| Crystal | Symmetry | Case | Method | Remark | Result |
|---|---|---|---|---|---|
| beta-TaNO | - | substitutional indium on the tantalum site (In$_{\mathrm{Ta}}$), 1-in-8 replacement | DFT (LDA) | doubtful: the moment doesn't fit the electron count, so bands are partly filled on this k-mesh | total spin magnetic moment of the cell 1.66 μB; highest spin magnetic moment among all atomic sites 0.362 μB |
| La$_{2}$Ru$_{2}$Al | Immm, orthorhombic | neutral ruthenium monovacancy (V$_{\mathrm{Ru}}$), supercell size: 35 atoms, reference: pure elements | r2SCAN+rVV10 | - | formation energy E$_{f}$ 0.86 eV |
| ZrRhCuSi$_{2}$ | I$\bar{4}$m2, tetragonal | neutral antisite zirconium on the rhodium sublattice (Zr$_{\mathrm{Rh}}$), 25-atom host supercell | DFT-r2SCAN | - | DOS within ~0.4 eV of E$_{F}$ 0.437 states/eV per atom |
| (001) YAgS$_{2}$ surface | P$\bar{4}$2$_{1}$m, tetragonal | film 4.1 angstroms in thickness | r2SCAN+SOC | - | ionisation energy 6.20 eV |
| (110) TiIrPdCu surface | F$\bar{4}$3m, cubic | film 10.7 angstroms in thickness | TASK | - | work function 4.24 eV |
| SrSn2Te3 | Immm | (100) surface, 9.1 Å film | HSEsol | - | calculated smallest direct gap 1.407 eV |
| CuGa$_{2}$PS$_{2}$ | I$\bar{4}$m2, tetragonal | - | DFT-PBEsol | - | elastic constant C$_{44}$ 54.23 GPa; ν$_{H}$ 0.293; longitudinal wave velocity of the polycrystalline aggregate 5.696 km s⁻¹; polycrystalline transverse sound velocity 3.083 km s⁻¹; θ$_{D}$^el 384.5 K |
| (001) NaP surface | P2$_{1}$2$_{1}$2$_{1}$, orthorhombic | film 10.0 angstroms in thickness | DFT-HSE06 | - | E$_{surf}$ 0.31 J/m2 |
| ZrP$_{2}$O$_{6}$F$_{2}$ | - | neutral fluorine monovacancy (V$_{\mathrm{F}}$) in a sheet, 33-atom host supercell | DFT-r2SCAN | - | total spin magnetic moment of the cell 1 μB; highest spin magnetic moment among all atomic sites 0.148 μB |
| LuO2 | C2/m | - | DFT (LDA) | - | calculated smallest direct gap 3.776 eV |
| Ba$_{2}$HgPSb | P$\bar{1}$, triclinic | neutral phosphorus monovacancy (V$_{\mathrm{P}}$), supercell size: 30 atoms, reference: pure elements | DFT (LDA) | doubtful: it includes the strain energy of another functional's geometry | formation energy E$_{f}$ 1.63 eV |
| AuCu2Sn3 | P63/mmc | - | BEEF-vdW | - | DOS within ~0.4 eV of E$_{F}$ 0.361 states/eV per atom |
| LaY$_{2}$In$_{3}$ | P4/mmm, tetragonal | substitutional aluminum on the indium site (Al$_{\mathrm{In}}$) (14-fold site), 1-in-12 replacement | MACE-MPA-0 (machine-learned potential) | - | energy of substitution 0.27 eV |
| (001) SrBiBS$_{4}$ surface | C2/m, monoclinic | film 14.6 angstroms in thickness | DFT-r2SCAN | - | average nearest-neighbor distance 2.183 angstrom; slab thickness between the outermost nuclei 13.63 angstrom; minimum distance between any two atoms 1.798 angstrom |
| (110) Ti$_{4}$Pt$_{5}$Zn surface | P4/mmm, tetragonal | film 7.9 angstroms in thickness | DFT-r2SCAN | - | E$_{surf}$ 2.15 J/m2 |
| (100) ordered Ga$_{0.5}$Al$_{0.5}$N surface | Pca2$_{1}$, orthorhombic | film 5.4 angstroms in thickness | DFT-r2SCAN | - | ionisation energy 5.83 eV |
| CeFe2P2 (100) surface | I4/mmm | 7.6 Å slab | DFT-HSE06 | doubtful: it includes the strain energy of another functional's geometry | E$_{surf}$ 2.22 J/m2 |
| (010) MgGeN$_{2}$ surface | P2$_{1}$/c, monoclinic | film 9.8 angstroms in thickness | r2SCAN-L | - | ionisation energy 5.40 eV |
| layered hexagonal MgMoN$_{2}$ | - | substitutional palladium on the magnesium site (Pd$_{\mathrm{Mg}}$), 1-in-8 replacement | MACE-MPA-0+D3(BJ) (machine-learned potential) | - | energy of substitution 4.45 eV |
| IrRh2In4 | R-3m | (10-11) surface, 3.8 Å film | DFT-HSE06 | - | calculated band gap 0.00 eV |
| L12 TiPt3 | Pm-3m | (311) surface, 4.7 Å film | DFT-HSE06 | doubtful: it includes the strain energy of another functional's geometry | E$_{surf}$ 2.19 J/m2 |
| In5P2AsSb2 | Imm2 | (100) surface, 4.4 Å film | DFT-PBEsol | - | CBM depth below vacuum 3.68 eV |
| Sr$_{2}$HfTe$_{4}$ | Pbam, orthorhombic | neutral oxygen interstitial defect (O$_{\mathrm{i}}$), 28-atom host supercell | DFT-HSE06 | - | calculated largest spacing between adjacent energy levels near the Fermi level 1.263 eV; calculated HOMO-LUMO gap 1.263 eV |
| In$_{5}$SnSe$_{6}$ | Cm, monoclinic | middle impurity pair | DFT-r2SCAN | doubtful | energy of the pair relative to the two isolated defects -0.184 eV |
| CsLaS$_{2}$ | R$\bar{3}$m, rhombohedral | substitutional phosphorus on the sulfur site (P$_{\mathrm{S}}$), 1-in-14 replacement | DFT-r2SCAN | - | calculated largest spacing between adjacent energy levels near the Fermi level 1.401 eV; calculated HOMO-LUMO gap 0.608 eV |
| In$_{2}$Ga$_{5}$P$_{2}$As$_{5}$ | P1, triclinic | substitutional aluminum on the indium site (Al$_{\mathrm{In}}$) (next to 4 As), 1-in-4 replacement | PET-MAD-S 1.6+D3(BJ) (machine-learned potential) | - | energy of substitution -0.54 eV |
| HfZrN$_{2}$O | I4mm, tetragonal | neutral hydrogen interstitial defect (H$_{\mathrm{i}}$), supercell size: 25 atoms, reference: pure elements | DFT-HSE06 | doubtful: it includes the strain energy of another functional's geometry | formation energy E$_{f}$ 1.90 eV |
| NbMoCo$_{5}$Pt | P1, triclinic | - | DFT-PBEsol | - | volume per atom 12.0 Å³ per atom |
| BaCu$_{2}$O$_{4}$ | I4$_{1}$/a, tetragonal | substitutional chlorine on the oxygen site (Cl$_{\mathrm{O}}$), 1-in-16 replacement | SevenNet-0 (machine-learned potential) | - | energy of substitution 0.48 eV |
| Mg$_{6}$GaSn | P4/mmm, tetragonal | neutral magnesium monovacancy (V$_{\mathrm{Mg}}$) (next to 4 Ga and 8 Mg), 32-atom host supercell | DFT-HSE06 | - | DOS within ~0.4 eV of E$_{F}$ 0.333 states/eV per atom |
| Be$_{4}$B | P4/nmm, tetragonal | substitutional zinc on the beryllium site (Zn$_{\mathrm{Be}}$) (11-fold site), 2.5% Zn substitution | DFT-r2SCAN | - | DOS within ~0.4 eV of E$_{F}$ 0.083 states/eV per atom |
| (110) AgBSe$_{2}$ surface | I$\bar{4}$2d, tetragonal | film 8.0 angstroms in thickness | PET-MAD-S 1.6+D3(BJ) (machine-learned potential) | - | E$_{surf}$ 0.36 J/m2 |